Within hybrid DFT (HSE06), NbO2F (space group P-1) is found to have a theoretical band gap of 2.84 eV. In the lab, NbO2F (ReO3 type, Pm-3m) shows an optical gap of 3.1 eV (diffuse reflectance).
ZrFePH (space group P4/nmm) was studied in hybrid DFT (HSE06), where its theoretical band gap equals 0.00 eV.